Relaxed structures from a DFT study of interstitial H near the interface of SiO2 on relaxed Si0.5Ge0.5(001)

They can include metastable forms and reference structures, such as a clean host or a free molecule. Learned potentials proposed many of the starting structures, and made any amorphous part.

A periodic cell (Ge47H5O72Si89, net moment 1 μB), relaxed in HSE06:
213
Lattice="11.1006 0 0 0 11.1006 0 0.0499 0.6202 30.3851" pbc="T T T"
O 10.56 5.662 0.033
O 10.96 0.387 0.316
O 5.393 9.213 0.414
O 3.553 10.991 0.436
Ge 6.653 1.18 0.512
Si 4.704 4.804 0.73
Si 6.626 6.316 0.722
Si 0.973 1.494 0.793
Si 9.634 4.574 0.838
Si 9.905 10.324 0.77
Ge 2.087 7.725 1.146
Si 5.873 8.322 1.706
Si 2.721 0.335 1.811
Ge 5.648 2.944 1.912
Si 8.237 0.198 2.042
Si 2.933 5.708 2
Ge 0.012 8.635 1.969
Ge 11.01 3.1 2.08
Si 8.241 5.679 2.279
Ge 4.138 1.605 3.285
Ge 4.31 7.202 3.284
Si 7.006 9.757 3.296
Si 1.548 9.916 3.287
Ge 9.626 1.618 3.434
Si 1.48 4.381 3.356
Ge 9.722 7.189 3.389
Si 6.996 4.179 3.518
Ge 5.55 11.193 4.633
Ge 0.069 0.176 4.685
Si 2.821 3.001 4.732
Ge 0.056 5.738 4.737
Si 2.879 8.554 4.686
Ge 5.607 5.682 4.754
Si 8.384 8.558 4.788
Si 8.358 2.938 4.914
Ge 6.954 1.476 6.139
Ge 1.454 1.587 6.113
Si 4.162 4.355 6.135
Ge 7.037 7.098 6.137
Ge 1.493 7.154 6.096
Si 4.174 9.899 6.112
Si 9.757 9.929 6.121
Si 9.754 4.366 6.162
Si 2.812 0.155 7.494
Ge 0.063 2.994 7.523
Ge 5.574 2.964 7.502
Si 2.8 5.71 7.502
Si 8.382 5.704 7.537
Ge 5.598 8.541 7.488
Ge 0.059 8.552 7.502
Si 8.368 11.228 7.517
Ge 4.159 1.561 8.903
Ge 9.729 1.561 8.884
Si 7.01 4.323 8.89
Si 1.46 4.354 8.905
Ge 4.172 7.122 8.872
Ge 9.735 7.127 8.902
Si 1.468 9.901 8.903
Si 7.006 9.885 8.894
Si 2.814 2.992 10.278
Si 8.377 2.967 10.267
Ge 0.03 5.685 10.286
Ge 5.577 5.694 10.255
Si 2.82 8.521 10.277
Si 8.343 8.528 10.27
Ge 0.049 11.257 10.292
Ge 5.602 11.255 10.283
Si 4.187 9.883 11.649
Si 9.701 9.882 11.633
Ge 1.466 1.599 11.688
Ge 7.025 1.585 11.683
Si 4.167 4.347 11.658
Si 9.716 4.312 11.669
Ge 1.46 7.083 11.665
Ge 6.979 7.112 11.659
Ge 5.616 3.051 13.046
Si 8.329 5.668 13.011
Ge 11.082 8.485 12.983
Si 8.384 11.243 13.046
Si 2.859 11.263 13.017
Ge 0.043 3.008 13.103
Si 2.79 5.647 13.075
Ge 5.548 8.508 13.069
Si 1.406 9.886 14.257
Ge 4.266 1.583 14.406
Ge 9.717 6.997 14.394
Si 7.037 9.845 14.394
Ge 9.714 1.58 14.463
Si 6.956 4.449 14.495
Ge 4.086 7.092 14.462
Si 1.464 4.323 14.554
Si 2.627 8.521 15.717
Si 8.382 8.451 15.74
Si 8.329 3.036 15.794
Ge 0.091 11.216 15.752
Ge 5.717 11.241 15.786
Si 2.83 2.864 15.874
Ge 5.529 5.831 15.946
Ge 0.056 5.737 15.952
Ge 3.753 10.258 16.847
Si 10.19 9.394 16.905
Si 2.017 0.85 16.954
Si 7.128 1.561 17.13
Si 0.832 7.754 17.076
Si 4.224 4.253 17.222
Ge 9.83 4.15 17.321
Si 6.965 7.305 17.257
H 10.82 3.076 17.794
O 8.352 0.908 18.038
O 7.662 6.192 18.205
O 3.281 5.073 18.335
O 6.377 8.433 18.307
H 3.948 9.877 18.308
Si 5.486 2.627 18.389
O 9.76 9.804 18.444
O 1.825 0.756 18.613
O 1.031 7.664 18.728
O 4.322 1.549 18.811
Si 8.806 5.446 19.062
Si 8.895 10.97 19.146
Si 2.881 1.557 19.542
O 0.882 5.201 19.501
O 2.23 3.015 19.601
Si 2.364 4.593 19.583
O 9.831 6.585 19.613
O 6.159 3.117 19.778
Si 0.328 6.689 19.812
Si 6.54 9.083 19.781
O 7.574 10.316 19.817
O 9.862 0.61 20.228
O 5.093 9.609 20.312
O 8.094 4.76 20.356
Si 6.653 4.204 20.843
O 5.543 5.375 20.906
O 7.055 7.981 20.868
O 3.127 1.038 21.035
O 2.966 5.02 21.007
O 3.897 7.426 21.127
O 0.671 7.136 21.322
Si 4.176 5.9 21.568
Si 4.314 8.922 21.563
Si 10.394 11.341 21.714
O 3.013 9.745 22.018
O 9.935 9.816 21.953
O 0.883 11.403 22.024
Si 2.482 11.266 22.218
O 6.774 3.454 22.255
Si 6.822 7.983 22.472
O 9.636 1.186 22.763
O 5.421 8.768 22.758
Si 0.527 6.888 22.908
O 6.776 6.475 23.031
O 11.012 5.439 23.249
O 4.154 5.755 23.178
O 8.007 8.686 23.264
Si 9.545 9.094 23.333
O 1.944 7.053 23.649
O 10.599 7.922 23.567
O 3.009 0.659 23.664
Si 6.462 3.039 23.778
O 5.054 2.281 23.924
O 9.566 3.472 23.858
Si 9.153 1.951 24.084
O 7.55 1.941 24.246
Si 9.998 4.908 24.383
Si 3.18 6.301 24.35
Si 7.114 5.914 24.514
O 8.72 5.863 24.617
O 9.615 10.05 24.595
Si 3.963 1.413 24.734
O 6.52 4.409 24.663
O 2.704 5.046 25.23
O 3.94 7.357 25.298
O 9.797 1.344 25.441
O 3.053 2.465 25.543
O 6.513 6.953 25.608
O 10.714 4.745 25.807
Si 10.144 10.911 25.812
O 4.643 11.51 25.824
O 0.641 10.713 25.984
Si 3.085 3.89 26.276
Si 5.175 7.551 26.324
O 5.227 9.114 26.751
O 4.505 4.172 26.991
Si 4.469 10.51 27.101
O 9.434 10.384 27.171
O 2.878 10.264 27.297
Si 10.432 4.857 27.378
Si 1.414 10.898 27.398
O 2.028 3.868 27.468
O 1.375 1.36 27.739
O 8.933 5.39 27.704
O 4.962 6.672 27.665
O 0.339 5.984 27.938
O 10.714 3.414 28.083
Si 5.069 5.131 28.155
Si 1.123 2.84 28.292
O 6.584 4.623 28.403
Si 10.086 9.733 28.502
O 0.567 10.12 28.533
O 4.995 11.126 28.523
O 10.042 8.125 28.576
Si 7.909 5.344 28.956
Si 0.049 7.053 29.102
H 1.322 7.704 29.387
O 4.291 5.037 29.57
O 7.428 6.771 29.606
H 7.453 2.317 29.676
O 1.564 2.867 29.835
O 9.314 10.341 29.777
O 8.672 4.495 30.12
Si 5.057 11.273 30.161
H 2.802 8.916 30.275

A periodic cell (Ge47H5O72Si89, charge -1), relaxed in HSE06:
213
Lattice="11.1006 0 0 0 11.1006 0 0.0499 0.6202 30.3851" pbc="T T T"
O 10.421 5.603 0.171
O 10.948 0.375 0.356
O 5.38 9.198 0.434
Ge 6.648 1.168 0.537
Ge 1.689 7.338 0.506
O 3.55 10.967 0.471
Si 4.707 4.813 0.717
Si 0.966 1.485 0.783
Si 6.629 6.313 0.77
Si 9.928 10.279 0.808
Si 9.53 4.478 0.927
Si 5.859 8.315 1.728
Si 2.71 0.341 1.824
Ge 5.63 2.943 1.92
Si 2.858 5.754 1.897
Ge 0.106 8.579 1.942
Si 8.236 0.165 2.055
Ge 10.992 3.053 2.107
Si 8.197 5.655 2.355
Ge 4.237 7.197 3.244
Ge 4.124 1.605 3.297
Si 1.467 4.391 3.321
Si 6.985 9.749 3.314
Si 1.533 9.915 3.308
Ge 9.734 7.19 3.368
Ge 9.603 1.584 3.456
Si 6.93 4.169 3.563
Ge 5.529 11.187 4.645
Ge 0.036 0.135 4.703
Si 2.787 3 4.722
Ge 0.035 5.722 4.727
Ge 5.508 5.683 4.747
Si 2.856 8.546 4.704
Si 8.37 8.532 4.782
Si 8.326 2.921 4.93
Ge 1.432 1.568 6.105
Ge 1.463 7.132 6.1
Ge 6.993 7.078 6.117
Si 4.159 9.887 6.123
Si 9.727 9.892 6.142
Ge 6.93 1.458 6.159
Si 4.112 4.339 6.154
Si 9.733 4.351 6.161
Ge 5.543 2.948 7.514
Ge 0.034 2.971 7.524
Si 2.761 5.695 7.522
Si 8.344 5.683 7.527
Ge 0.036 8.523 7.52
Ge 5.578 8.522 7.495
Si 2.788 11.24 7.5
Si 8.342 11.207 7.534
Ge 4.13 1.543 8.918
Ge 9.702 1.543 8.896
Si 1.423 4.331 8.918
Si 6.985 4.305 8.898
Ge 4.148 7.104 8.881
Ge 9.698 7.1 8.91
Si 1.444 9.883 8.913
Si 6.981 9.863 8.909
Si 8.351 2.95 10.283
Si 2.781 2.972 10.292
Ge 5.552 5.674 10.266
Ge 11.093 5.661 10.303
Si 2.798 8.502 10.289
Si 8.315 8.506 10.284
Ge 0.022 11.238 10.301
Ge 5.576 11.233 10.3
Si 9.676 9.862 11.643
Ge 1.432 1.579 11.703
Ge 7 1.564 11.698
Si 4.141 4.326 11.667
Si 9.687 4.29 11.697
Ge 1.435 7.062 11.675
Ge 6.952 7.091 11.674
Si 4.164 9.857 11.671
Si 8.299 5.654 13.032
Ge 11.063 8.47 12.995
Si 2.827 11.242 13.026
Ge 5.583 3.025 13.058
Ge 11.114 2.98 13.133
Si 2.768 5.625 13.088
Ge 5.527 8.478 13.097
Si 8.363 11.221 13.063
Si 1.38 9.872 14.278
Ge 4.224 1.559 14.416
Ge 9.697 6.989 14.406
Si 7.019 9.825 14.414
Ge 9.687 1.547 14.499
Si 6.922 4.425 14.504
Ge 4.064 7.056 14.494
Si 1.451 4.295 14.574
Si 2.603 8.504 15.728
Si 8.283 3.013 15.806
Si 8.381 8.447 15.767
Ge 0.088 11.2 15.796
Ge 5.671 11.217 15.783
Si 2.815 2.837 15.909
Ge 0.032 5.713 15.951
Ge 5.497 5.772 15.983
Ge 3.723 10.239 16.87
Si 2.007 0.843 17.03
Si 10.184 9.391 16.972
Si 7.067 1.533 17.132
Si 0.815 7.719 17.086
Si 6.954 7.264 17.237
Ge 9.81 4.118 17.315
Si 4.22 4.174 17.297
H 10.808 3.036 17.754
O 8.33 0.835 17.929
O 7.687 6.186 18.195
O 6.322 8.396 18.237
H 3.945 9.835 18.318
O 3.271 4.959 18.413
Si 5.452 2.53 18.487
O 9.792 9.844 18.506
O 1.805 0.738 18.662
O 1.067 7.565 18.713
O 4.282 1.48 18.898
Si 8.814 5.422 19.058
Si 8.835 10.991 19.143
O 0.892 5.1 19.538
O 9.866 6.534 19.604
Si 2.858 1.417 19.725
Si 2.373 4.484 19.688
Si 6.486 9.051 19.716
O 7.505 10.294 19.729
O 2.267 2.916 19.782
O 6.183 3.03 19.844
Si 0.367 6.604 19.815
O 9.625 0.764 20.241
O 5.053 9.576 20.237
O 8.103 4.72 20.331
O 7.043 7.945 20.772
Si 6.69 4.145 20.881
O 5.565 5.293 20.954
O 3.163 0.78 21.129
O 2.977 5.002 21.079
O 3.975 7.382 21.064
O 0.734 7.081 21.299
Si 4.29 8.913 21.521
O 0.853 0.758 21.62
Si 4.209 5.887 21.585
Si 10.388 0.485 21.664
O 2.968 9.622 21.989
O 10.071 10.024 21.959
O 6.909 3.455 22.309
Si 6.862 8.033 22.385
Si 2.25 11.112 22.385
O 5.452 8.781 22.683
O 9.652 1.344 22.827
Si 0.561 6.915 22.891
O 6.892 6.55 23.014
O 8.063 8.825 23.056
O 4.205 5.819 23.201
Si 9.605 9.196 23.241
O 11.038 5.477 23.282
H 1.319 10.435 23.345
O 10.589 7.96 23.438
O 3.157 0.706 23.631
O 1.958 7.08 23.667
Si 6.549 3.112 23.846
O 5.155 2.359 23.994
Si 9.256 2.008 24.229
O 9.811 3.499 24.252
O 7.658 2.085 24.399
Si 3.213 6.36 24.36
Si 10.115 5.03 24.523
Si 7.179 6.005 24.508
O 9.596 9.98 24.626
Si 4.025 1.452 24.711
O 6.556 4.52 24.666
O 8.774 5.912 24.682
O 2.765 5.106 25.261
O 3.967 7.429 25.303
O 9.838 1.249 25.536
O 3.105 2.509 25.53
O 6.56 7.059 25.583
Si 10.169 10.805 25.839
O 10.898 5.177 25.926
O 4.703 11.589 25.866
O 0.663 10.608 26.03
Si 3.166 3.921 26.265
Si 5.214 7.623 26.307
O 5.263 9.174 26.77
O 4.598 4.205 26.961
Si 4.507 10.574 27.107
O 9.479 10.251 27.207
O 2.921 10.326 27.336
Si 1.441 10.919 27.407
O 2.147 3.885 27.499
Si 10.617 5.063 27.495
O 5.014 6.724 27.644
O 1.349 1.398 27.674
O 9.115 5.57 27.851
O 10.8 3.534 28.039
Si 5.166 5.18 28.102
O 0.574 6.045 28.243
Si 1.172 2.874 28.257
O 6.705 4.719 28.293
Si 10.164 9.718 28.565
O 0.623 10.186 28.603
O 5.027 11.157 28.557
O 10.216 8.123 28.749
Si 7.981 5.407 28.982
Si 0.156 7.067 29.421
O 4.413 5.041 29.535
H 7.427 2.313 29.693
O 7.454 6.798 29.673
O 1.561 2.838 29.822
O 9.332 10.334 29.805
O 8.594 4.453 30.161
Si 5.056 11.266 30.186
H 2.776 8.957 30.382

A periodic cell (Ge47H5O72Si89, charge -1), relaxed in HSE06:
213
Lattice="11.1006 0 0 0 11.1006 0 0.0499 0.6202 30.3851" pbc="T T T"
O 10.546 5.646 0.022
O 10.96 0.391 0.33
O 5.422 9.232 0.41
O 3.57 11.031 0.414
Ge 6.67 1.192 0.524
Si 6.612 6.318 0.738
Si 0.976 1.493 0.808
Si 9.627 4.573 0.848
Si 4.674 4.823 0.762
Si 9.925 10.305 0.796
Ge 2.416 8.035 1.185
Si 5.864 8.329 1.713
Si 2.729 0.321 1.806
Ge 5.649 2.956 1.914
Ge 0.084 8.582 1.869
Si 8.25 0.198 2.049
Si 2.904 5.794 1.96
Ge 11.017 3.108 2.095
Si 8.241 5.69 2.29
Si 1.559 9.885 3.231
Ge 4.139 1.607 3.278
Si 1.507 4.416 3.33
Ge 4.337 7.17 3.296
Ge 9.748 7.224 3.347
Si 7.009 9.76 3.297
Ge 9.641 1.611 3.448
Si 7.009 4.175 3.526
Ge 5.549 0.095 4.63
Ge 0.084 0.144 4.667
Si 2.818 3.01 4.718
Ge 0.056 5.75 4.712
Si 2.894 8.55 4.656
Ge 5.625 5.665 4.773
Si 8.397 8.554 4.777
Si 8.371 2.935 4.917
Ge 6.957 1.476 6.136
Ge 1.449 1.583 6.093
Si 4.167 4.345 6.138
Ge 7.055 7.093 6.136
Ge 1.5 7.16 6.077
Si 4.17 9.895 6.102
Si 9.754 9.934 6.119
Si 9.765 4.376 6.152
Si 2.811 0.157 7.483
Ge 0.071 2.997 7.511
Ge 5.574 2.957 7.504
Si 2.799 5.71 7.491
Si 8.394 5.705 7.539
Ge 5.603 8.539 7.475
Ge 0.062 8.552 7.491
Si 8.365 11.224 7.517
Ge 4.16 1.553 8.9
Ge 9.732 1.564 8.873
Si 7.014 4.322 8.885
Si 1.463 4.353 8.899
Ge 4.174 7.123 8.861
Ge 9.746 7.127 8.901
Si 1.47 9.9 8.895
Si 7.004 9.882 8.893
Ge 5.578 5.693 10.248
Si 2.817 2.991 10.273
Si 8.381 2.966 10.263
Ge 0.036 5.684 10.285
Si 2.822 8.52 10.271
Si 8.346 8.527 10.265
Ge 5.6 11.248 10.284
Ge 0.049 11.257 10.283
Si 9.703 9.883 11.628
Ge 1.467 1.598 11.683
Ge 7.026 1.582 11.677
Si 4.169 4.347 11.654
Si 9.718 4.312 11.667
Ge 1.463 7.082 11.663
Ge 6.981 7.11 11.654
Si 4.186 9.88 11.651
Ge 5.618 3.05 13.041
Si 8.33 5.667 13.009
Ge 11.084 8.485 12.979
Si 8.385 11.242 13.044
Si 2.857 11.261 13.016
Ge 0.045 3.006 13.1
Si 2.793 5.646 13.074
Ge 5.55 8.505 13.068
Si 1.405 9.885 14.259
Ge 4.266 1.583 14.403
Ge 9.717 6.999 14.392
Si 7.037 9.844 14.393
Ge 9.715 1.579 14.46
Si 6.956 4.447 14.493
Ge 4.087 7.091 14.462
Si 1.464 4.322 14.552
Si 2.626 8.52 15.719
Si 8.381 8.451 15.742
Si 8.328 3.034 15.793
Ge 0.09 11.216 15.755
Ge 5.716 11.24 15.785
Si 2.83 2.863 15.873
Ge 5.53 5.83 15.946
Ge 0.056 5.739 15.951
Ge 3.753 10.258 16.847
Si 10.19 9.393 16.908
Si 2.017 0.85 16.955
Si 7.127 1.56 17.13
Si 0.831 7.753 17.08
Si 4.222 4.253 17.22
Ge 9.827 4.152 17.319
Si 6.963 7.305 17.257
H 10.816 3.079 17.8
O 8.348 0.909 18.047
O 7.659 6.196 18.213
O 3.281 5.072 18.338
O 6.374 8.432 18.311
H 3.946 9.88 18.31
Si 5.485 2.628 18.387
O 9.758 9.803 18.448
O 1.826 0.757 18.616
O 1.029 7.663 18.735
O 4.323 1.55 18.818
Si 8.804 5.445 19.063
Si 8.893 10.968 19.15
Si 2.882 1.557 19.545
O 0.881 5.199 19.504
O 2.231 3.015 19.608
Si 2.364 4.594 19.585
O 9.829 6.582 19.619
O 6.158 3.121 19.776
Si 0.326 6.687 19.817
Si 6.536 9.081 19.785
O 7.572 10.313 19.823
O 9.859 0.607 20.234
O 5.09 9.61 20.317
O 8.091 4.762 20.359
Si 6.65 4.205 20.845
O 5.539 5.375 20.909
O 7.05 7.98 20.873
O 3.126 1.038 21.039
O 2.964 5.024 21.01
O 3.897 7.428 21.137
O 0.666 7.129 21.329
Si 4.174 5.9 21.576
Si 4.313 8.925 21.571
Si 10.391 11.339 21.721
O 3.011 9.748 22.023
O 9.938 9.813 21.96
O 0.881 11.405 22.026
Si 2.481 11.27 22.225
O 6.768 3.453 22.255
Si 6.819 7.983 22.478
O 9.631 1.184 22.766
O 5.421 8.775 22.763
Si 0.523 6.881 22.916
O 6.766 6.476 23.036
O 4.15 5.75 23.183
O 11.005 5.435 23.257
O 8.008 8.684 23.265
Si 9.546 9.093 23.342
O 10.598 7.92 23.573
O 3.005 0.663 23.669
O 1.942 7.046 23.651
Si 6.455 3.039 23.78
O 5.046 2.283 23.92
O 9.555 3.47 23.854
Si 9.146 1.949 24.089
O 7.541 1.937 24.243
Si 9.988 4.903 24.392
Si 3.176 6.294 24.361
Si 7.106 5.915 24.521
O 8.712 5.864 24.611
O 9.611 10.053 24.6
Si 3.962 1.415 24.744
O 6.514 4.408 24.663
O 2.697 5.037 25.232
O 3.937 7.351 25.303
O 9.786 1.341 25.444
O 3.054 2.466 25.552
O 6.505 6.955 25.609
O 10.693 4.732 25.814
Si 10.139 10.909 25.825
O 4.652 11.509 25.82
O 0.637 10.719 25.982
Si 3.076 3.89 26.293
Si 5.168 7.549 26.337
O 5.219 9.115 26.748
O 4.492 4.178 27.006
Si 4.47 10.517 27.109
O 9.429 10.381 27.177
O 2.877 10.284 27.285
Si 10.411 4.858 27.391
Si 1.408 10.904 27.402
O 2.008 3.868 27.47
O 1.361 1.367 27.734
O 8.907 5.378 27.705
O 4.959 6.67 27.671
O 0.313 5.991 27.928
O 10.697 3.412 28.089
Si 5.06 5.131 28.181
Si 1.106 2.841 28.305
O 6.573 4.615 28.409
Si 10.079 9.735 28.521
O 0.561 10.122 28.526
O 5.009 11.135 28.517
O 10.028 8.128 28.583
Si 7.896 5.338 28.973
Si 0.051 7.06 29.111
H 1.32 7.701 29.376
O 4.284 5.04 29.589
O 7.412 6.763 29.614
H 7.473 2.322 29.687
O 1.553 2.869 29.84
O 9.313 10.363 29.783
H 2.739 8.711 30.038
O 8.662 4.489 30.13
Si 5.076 11.291 30.163
